Calculated properties

We ran PBEsol on Ge2LaNi2 (I4/mmm) and found that its resistivity times mean free path, ρλ (along c) is 9.502 10⁻¹⁶ Ω m².
We ran r2SCAN on Ta2WMoP4 (P3m1) and found that its density of states within about 0.2 eV of the Fermi level is 0.408 states/eV per atom.